Simulation summary

crystal; system; theory; remark; ⟨τph-def⁻¹⟩ at 2 THz (IFC perturbation only) [ns⁻¹]; ⟨τph-def⁻¹⟩ at 3 THz (IFC perturbation only) [ns⁻¹]; ⟨τph-def⁻¹⟩ at 4 THz (IFC perturbation only) [ns⁻¹]; ⟨τph-def⁻¹⟩ at 6 THz (IFC perturbation only) [ns⁻¹]; ⟨τph-def⁻¹⟩ at 8 THz (IFC perturbation only) [ns⁻¹]; ⟨τph-def⁻¹⟩ at 12 THz (IFC perturbation only) [ns⁻¹]
4H-SiC; Zn on the C site, 4H polytype, hexagonal (h) C site, charge +1, 3 unpaired electrons, no free-carrier scattering, 1e20 defects/cm³; r2SCAN + T-matrix and Boltzmann transport; "this method missed its lab check on dopants that give free carriers; the defect's scattering is probably a little low; leaves out scattering by the defect's spin or reorientation"; 0.23; 1.3; 5.0; 150; 130; 100